1. O-vacancy defect in an a-In-Zn-O film composition of In:Zn = 2:1 (atomic), Fermi level at the conduction band minimum, against ½O2: r2SCAN (remark: a learned potential made the glass; not checked against measurements) SD of E_form over sites (charge state +2) 0.47 eV
2. N on O's site in amorphous In-Zn oxide (In:Zn = 1:5), Fermi level at the conduction band minimum, against ½N2 and ½O2: HISS (remark: a learned potential made the glass; not checked against measurements, and a related check on crystals missed) SD of E_form over sites (charge state +1) 0.44 eV, SD of E_form over sites (charge state -1) 0.25 eV
3. Cl interstitial in an amorphous In-Zn mixed oxide (In:Zn = 1:1 by moles of metal), Fermi level at the conduction band minimum, against ½Cl2: HSE06 (relaxed in HSE06) (remark: a learned potential made the glass; not checked against measurements) SD of E_form over sites (charge state -1) 0.35 eV
4. Cl on O's site in amorphous InGaZnO4 of low density (5.53 g/cm³), Fermi level at the conduction band minimum, against ½Cl2 and ½O2: r2SCAN (remark: a learned potential made the glass; not checked against measurements) SD of E_form over sites (charge state +1) 0.54 eV